Computed values

orthorhombic PbSi$_4$C (#44) by HSE06 -> near-Fermi-level density of states (DOS, window half-width ≈ 0.2 eV) 0.253 states/eV per atom
Ba2Nb2Se2OF2 (I4/mmm) by PBEsol -> average volume per atom 18.9 Å3/atom
CdPb2Se3 (P-3m1), on the lattice of MgPb2Se3 by r2SCAN (remark: without LO-TO splitting) -> top zone-centre optical mode 162 1/cm
monoclinic La$_3$SbBiAs (#15), at a pressure of 1 GPa by GAM -> average volume per atom 34.9 Å3/atom
rhombohedral K$_2$InBiCl$_6$ (#146) by r2SCAN -> lowest Γ-point phonon frequency excluding acoustic modes (imaginary reported as negative) 47.45 1/cm, ⟨ε$_∞$⟩ 3.389, orientationally averaged refractive index in the long-wavelength limit 1.841
tetragonal Cu$_2$HgPbS$_4$ (#121), (001)-plane biaxial strain: +2% by r2SCAN (remark: without LO-TO splitting) -> top zone-centre optical mode 293 1/cm
cubic manganese hexafluorotitanate (#225) by DD-r2SCANH -> net magnetization 0.62 μ_B/atom
orthorhombic Hg$_5$SSe$_3$Te (#44) by PET-OMat-S (machine-learned potential) -> bulk modulus B$_0$ 40 GPa